Computed values

gaseous RuClBr3⁻, anion of: tribromochlororuthenium
functional: ωB97M-V//ωB97X-D3(BJ)
remark: a ground state's spin is unsure
ground-state spin multiplicity (2S + 1): 4